Calculated properties

Ta2Rb3AsS11 in Cc, monoclinic
functional: r2SCAN+rVV10
electron density of states mass: 3.5 m_e
effective density of conduction states at 300 K: 1.6e+20 per cm³
distance to the next conduction band: 0.00 eV
hole mass: 7.1 m_e
hole density of states mass: 8.9 m_e
effective density of valence states at 300 K: 6.6e+20 per cm³

RbNaTeCl6 in P312
functional: r2SCAN+rVV10
electron density of states mass: 3.0 m_e
effective density of conduction states at 300 K: 1.3e+20 per cm³
distance to the next conduction band: 0.16 eV
hole mass: 17 m_e
hole density of states mass: 14 m_e
effective density of valence states at 300 K: 1.3e+21 per cm³

TlTbIn2Cl6 in R3
functional: r2SCAN+rVV10
electron density of states mass: 3.8 m_e
effective density of conduction states at 300 K: 1.8e+20 per cm³
distance to the next conduction band: 0.44 eV
hole mass: 2.9 m_e
hole density of states mass: 2.7 m_e
effective density of valence states at 300 K: 1.1e+20 per cm³

Nb2HoCs3O8 in P-3m1, trigonal
functional: r2SCAN meta-GGA
electron density of states mass: 1.8 m_e
effective density of conduction states at 300 K: 5.9e+19 per cm³
distance to the next conduction band: 0.00 eV
hole mass: 4.4 m_e
hole density of states mass: 12 m_e
effective density of valence states at 300 K: 1e+21 per cm³

Cr3Cd2O8 in P-1, triclinic
functional: r2SCAN+U
electron density of states mass: 4.9 m_e
effective density of conduction states at 300 K: 2.7e+20 per cm³
distance to the next conduction band of its spin: 0.08 eV
distance to the conduction bottom of the other spin: 1.76 eV
hole mass: 2.8 m_e
hole density of states mass: 3.8 m_e

UY3K3Se8 in R-3m, rhombohedral
functional: r2SCAN+rVV10
electron density of states mass: 7.8 m_e
effective density of conduction states at 300 K: 5.5e+20 per cm³
distance to the next conduction band of its spin: 0.06 eV
hole mass: 13 m_e
hole density of states mass: 9.4 m_e
effective density of valence states at 300 K: 7.2e+20 per cm³

C6H12PON3 in R3m, rhombohedral
functional: r2SCAN+rVV10
electron density of states mass: 1.7 m_e
effective density of conduction states at 300 K: 5.7e+19 per cm³
distance to the next conduction band: 0.83 eV
hole mass: 2.6 m_e
hole density of states mass: 4.4 m_e
effective density of valence states at 300 K: 2.3e+20 per cm³

HfInCuSe3 in Cmcm, orthorhombic
functional: r2SCAN meta-GGA
electron density of states mass: 1.1 m_e
effective density of conduction states at 300 K: 2.8e+19 per cm³
distance to the next conduction band: 0.00 eV
hole mass: 0.67 m_e
hole density of states mass: 1.5 m_e
effective density of valence states at 300 K: 4.8e+19 per cm³

LaY7O12 in C2/c
functional: r2SCAN meta-GGA
electron density of states mass: 0.63 m_e
effective density of conduction states at 300 K: 1.2e+19 per cm³
distance to the next conduction band: 0.24 eV
hole mass: 4.3 m_e
hole density of states mass: 9.5 m_e
effective density of valence states at 300 K: 7.3e+20 per cm³

C18H12Br2N2Pd in P-1
functional: r2SCAN+rVV10
electron density of states mass: 6.2 m_e
effective density of conduction states at 300 K: 3.9e+20 per cm³
distance to the next conduction band: 0.09 eV
hole mass: 12 m_e
hole density of states mass: 8.5 m_e
effective density of valence states at 300 K: 6.2e+20 per cm³

TbSm3K4Te8 in R-3m, rhombohedral
functional: r2SCAN+rVV10
electron density of states mass: 1.0 m_e
effective density of conduction states at 300 K: 2.7e+19 per cm³
distance to the next conduction band: 0.01 eV
hole mass: 0.52 m_e
hole density of states mass: 1.0 m_e
effective density of valence states at 300 K: 2.5e+19 per cm³

double perovskite RuEuSr2O6
functional: r2SCAN meta-GGA
electron density of states mass: 7.0 m_e
effective density of conduction states at 300 K: 4.7e+20 per cm³
distance to the next conduction band of its spin: 0.73 eV
hole mass: 2.7 m_e
hole density of states mass: 2.9 m_e
effective density of valence states at 300 K: 1.2e+20 per cm³

LiMg3P3O11 in Pnma, orthorhombic
functional: r2SCAN meta-GGA
electron density of states mass: 0.50 m_e
effective density of conduction states at 300 K: 8.8e+18 per cm³
distance to the next conduction band: 1.39 eV
hole mass: 8.9 m_e
hole density of states mass: 8.7 m_e
effective density of valence states at 300 K: 6.4e+20 per cm³

UGdRa2O6 in Fm-3m, cubic
functional: r2SCAN+U
electron density of states mass: 14 m_e
effective density of conduction states at 300 K: 1.3e+21 per cm³
distance to the next conduction band of its spin: 0.00 eV
hole density of states mass: 31 m_e
effective density of valence states at 300 K: 4.3e+21 per cm³
distance to the next valence band of its spin: 1.24 eV

Zn2HgCs2Se4 in C2/m, monoclinic
functional: r2SCAN+rVV10
electron density of states mass: 0.31 m_e
effective density of conduction states at 300 K: 4.4e+18 per cm³
distance to the next conduction band: 1.06 eV
hole mass: 0.88 m_e
hole density of states mass: 3.6 m_e
effective density of valence states at 300 K: 1.7e+20 per cm³

LiSr2PuO6 in P21/c
functional: r2SCAN meta-GGA
electron density of states mass: 17 m_e
effective density of conduction states at 300 K: 1.8e+21 per cm³
distance to the next conduction band of its spin: 0.00 eV
hole mass: 4.9 m_e
hole density of states mass: 7.5 m_e
effective density of valence states at 300 K: 5.2e+20 per cm³